We ran HSEsol on BaGa$_{2}$GeSe$_{6}$ (BGGSe) [P1] and found that its formation energy is -0.97 eV/atom.

When Cs$_{3}$Sc$_{2}$Br$_{9}$ [P-3m1] is calculated with GGA-PBE, the computed VBM–CBM gap is 2.89 eV.

We ran GGA-PBE on Rb$_{2}$CuAlCl$_{6}$ [C2] and found that its formation energy is -1.59 eV/atom.

When Pr$_{2}$Mo$_{2}$Si$_{4}$C [Cmmm] is calculated with GGA-PBE, the volume is 17.8 Å3/atom.